r2SCAN meta-GGA run on Ga6Ba5O14 (Cmc21) (remark: signs depend on the cell's orientation) finished: ionic contribution to the electro-optic coefficient r42 = 0.40 pm/V, ionic contribution to the electro-optic coefficient r33 = -0.36 pm/V, ionic contribution to the electro-optic coefficient r13 = -0.34 pm/V, ionic contribution to the electro-optic coefficient r51 = -0.33 pm/V, ionic contribution to the electro-optic coefficient r23 = -0.13 pm/V
r²SCAN and r²SCAN+rVV10 run on GaBi3S6 (Cmc21) (remark: signs depend on the cell's orientation) finished: ionic contribution to the electro-optic coefficient r42 = -9.15 pm/V, ionic contribution to the electro-optic coefficient r23 = -5.17 pm/V, ionic contribution to the electro-optic coefficient r33 = 3.72 pm/V, ionic contribution to the electro-optic coefficient r51 = -4.11 pm/V, ionic contribution to the electro-optic coefficient r13 = -3.23 pm/V
r2SCAN meta-GGA run on ZnTiSb2O6 (P1) (remark: signs depend on the cell's orientation) finished: ionic contribution to the electro-optic coefficient r11 = 10.8 pm/V, ionic contribution to the electro-optic coefficient r51 = 11.1 pm/V, ionic contribution to the electro-optic coefficient r21 = -10.9 pm/V, ionic contribution to the electro-optic coefficient r22 = -7.28 pm/V, ionic contribution to the electro-optic coefficient r61 = -5.11 pm/V, ionic contribution to the electro-optic coefficient r13 = 3.62 pm/V
r²SCAN and r²SCAN+rVV10 run on chalcopyrite SnMgSb2 (remark: signs depend on the cell's orientation) finished: ionic contribution to the electro-optic coefficient r63 = 0.85 pm/V, ionic contribution to the electro-optic coefficient r41 = 0.82 pm/V
r2SCAN meta-GGA run on BeZn2O3 (Imm2) (remark: signs depend on the cell's orientation) finished: ionic contribution to the electro-optic coefficient r51 = -0.95 pm/V, ionic contribution to the electro-optic coefficient r13 = -0.50 pm/V, ionic contribution to the electro-optic coefficient r23 = 0.98 pm/V, ionic contribution to the electro-optic coefficient r42 = 0.68 pm/V, ionic contribution to the electro-optic coefficient r33 = 0.05 pm/V
r2SCAN meta-GGA run on TeO2 (C2) (remark: signs depend on the cell's orientation) finished: ionic contribution to the electro-optic coefficient r43 = -11.1 pm/V, ionic contribution to the electro-optic coefficient r22 = -5.65 pm/V, ionic contribution to the electro-optic coefficient r61 = -5.84 pm/V, ionic contribution to the electro-optic coefficient r41 = -5.47 pm/V, ionic contribution to the electro-optic coefficient r63 = -4.13 pm/V, ionic contribution to the electro-optic coefficient r32 = -2.43 pm/V
r²SCAN and r²SCAN+rVV10 run on Ba(OH)2·H2O (Pmc21) (remark: signs depend on the cell's orientation) finished: ionic contribution to the electro-optic coefficient r42 = -0.25 pm/V, ionic contribution to the electro-optic coefficient r51 = -0.38 pm/V, ionic contribution to the electro-optic coefficient r23 = 0.01 pm/V, ionic contribution to the electro-optic coefficient r33 = 0.36 pm/V, ionic contribution to the electro-optic coefficient r13 = 0.15 pm/V
r2SCAN meta-GGA run on wurtzite BeO (P63mc) (remark: signs depend on the cell's orientation) finished: ionic contribution to the electro-optic coefficient r33 = 1.24 pm/V, ionic contribution to the electro-optic coefficient r13 = -0.62 pm/V, ionic contribution to the electro-optic coefficient r51 = -0.43 pm/V
r2SCAN meta-GGA run on Ba3B6O13H2 (Pc) (remark: signs depend on the cell's orientation) finished: ionic contribution to the electro-optic coefficient r31 = -0.52 pm/V, ionic contribution to the electro-optic coefficient r53 = -0.52 pm/V, ionic contribution to the electro-optic coefficient r33 = -0.39 pm/V, ionic contribution to the electro-optic coefficient r42 = 0.45 pm/V, ionic contribution to the electro-optic coefficient r21 = 0.31 pm/V, ionic contribution to the electro-optic coefficient r11 = 0.00 pm/V
r2SCAN meta-GGA run on Nb2BiCsO7 (Pmc21) (remark: signs depend on the cell's orientation) finished: ionic contribution to the electro-optic coefficient r33 = 14.8 pm/V, ionic contribution to the electro-optic coefficient r42 = 3.21 pm/V, ionic contribution to the electro-optic coefficient r23 = 3.07 pm/V, ionic contribution to the electro-optic coefficient r51 = -0.60 pm/V, ionic contribution to the electro-optic coefficient r13 = 0.29 pm/V
r2SCAN meta-GGA run on SnSrLi2S4 (I-42m) (remark: signs depend on the cell's orientation) finished: ionic contribution to the electro-optic coefficient r63 = 0.83 pm/V, ionic contribution to the electro-optic coefficient r41 = 0.28 pm/V
r2SCAN meta-GGA run on TaSeO5 (P1) (remark: signs depend on the cell's orientation) finished: ionic contribution to the electro-optic coefficient r22 = 3.00 pm/V, ionic contribution to the electro-optic coefficient r53 = -1.92 pm/V, ionic contribution to the electro-optic coefficient r51 = 1.92 pm/V, ionic contribution to the electro-optic coefficient r11 = -1.53 pm/V, ionic contribution to the electro-optic coefficient r62 = -1.47 pm/V, ionic contribution to the electro-optic coefficient r43 = 1.43 pm/V
r²SCAN and r²SCAN+rVV10 run on Al2SrTe4 (I422) (remark: signs depend on the cell's orientation) finished: ionic contribution to the electro-optic coefficient r41 = -0.11 pm/V
r2SCAN meta-GGA run on Mg2GaPN4 (Pmn21) (remark: signs depend on the cell's orientation) finished: ionic contribution to the electro-optic coefficient r13 = 0.67 pm/V, ionic contribution to the electro-optic coefficient r33 = -0.89 pm/V, ionic contribution to the electro-optic coefficient r51 = 0.46 pm/V, ionic contribution to the electro-optic coefficient r23 = 0.61 pm/V, ionic contribution to the electro-optic coefficient r42 = 0.38 pm/V
r²SCAN and r²SCAN+rVV10 run on COS (R3m) (remark: signs depend on the cell's orientation) finished: ionic contribution to the electro-optic coefficient r51 = 2.14 pm/V, ionic contribution to the electro-optic coefficient r13 = -0.40 pm/V, ionic contribution to the electro-optic coefficient r22 = 0.05 pm/V, ionic contribution to the electro-optic coefficient r33 = 0.21 pm/V
r2SCAN meta-GGA run on ZnN6 (C2) (remark: signs depend on the cell's orientation) finished: ionic contribution to the electro-optic coefficient r22 = -1.33 pm/V, ionic contribution to the electro-optic coefficient r43 = -1.10 pm/V, ionic contribution to the electro-optic coefficient r52 = -0.97 pm/V, ionic contribution to the electro-optic coefficient r12 = -0.03 pm/V, ionic contribution to the electro-optic coefficient r63 = -0.67 pm/V, ionic contribution to the electro-optic coefficient r41 = -0.60 pm/V
r²SCAN and r²SCAN+rVV10 run on MgGa2Se4 (I-4) (remark: signs depend on the cell's orientation) finished: ionic contribution to the electro-optic coefficient r41 = -0.26 pm/V, ionic contribution to the electro-optic coefficient r63 = 0.17 pm/V, ionic contribution to the electro-optic coefficient r13 = 0.11 pm/V, ionic contribution to the electro-optic coefficient r51 = -0.09 pm/V
r2SCAN meta-GGA run on Ba2In2O5 (I-42m) (remark: signs depend on the cell's orientation) finished: ionic contribution to the electro-optic coefficient r63 = -5.44 pm/V, ionic contribution to the electro-optic coefficient r41 = -3.58 pm/V
r2SCAN meta-GGA run on BeZnSe2 (Pmn21) (remark: signs depend on the cell's orientation) finished: ionic contribution to the electro-optic coefficient r42 = 0.23 pm/V, ionic contribution to the electro-optic coefficient r23 = 0.22 pm/V, ionic contribution to the electro-optic coefficient r13 = -0.27 pm/V, ionic contribution to the electro-optic coefficient r51 = -0.28 pm/V, ionic contribution to the electro-optic coefficient r33 = -0.04 pm/V
r2SCAN meta-GGA run on TiZnN2 (P3m1) (remark: signs depend on the cell's orientation) finished: ionic contribution to the electro-optic coefficient r51 = 29.1 pm/V, ionic contribution to the electro-optic coefficient r22 = -0.61 pm/V, ionic contribution to the electro-optic coefficient r13 = -0.50 pm/V, ionic contribution to the electro-optic coefficient r33 = 1.83 pm/V
r2SCAN meta-GGA run on Ca2SiB2O7 (P-421m) (remark: signs depend on the cell's orientation) finished: ionic contribution to the electro-optic coefficient r41 = -0.31 pm/V, ionic contribution to the electro-optic coefficient r63 = -0.19 pm/V
r²SCAN and r²SCAN+rVV10 run on VAg3S4 (P-43m) (remark: signs depend on the cell's orientation) finished: ionic contribution to the electro-optic coefficient r41 = -0.08 pm/V
r2SCAN meta-GGA run on Ta6Ca4O19 (I23) (remark: signs depend on the cell's orientation) finished: ionic contribution to the electro-optic coefficient r41 = 2.06 pm/V
r²SCAN and r²SCAN+rVV10 run on Mg3GeTe4 (I-42m) (remark: signs depend on the cell's orientation) finished: ionic contribution to the electro-optic coefficient r41 = 1.03 pm/V, ionic contribution to the electro-optic coefficient r63 = 0.03 pm/V